{"compound": "B at the Σ3(111)[1-10] symmetric tilt CTB of fcc Rh", "system": "interstitially segregated, 1.33 solute atoms per square nanometre", "method": "r2SCAN", "remark": "the solute's site lies off the boundary plane", "shortest B-Rh distance [Å]": 2.03, "Bader charge of the B solute [e]": 0.31, "expansion normal to the boundary, relative to the clean one [Å]": 0.06}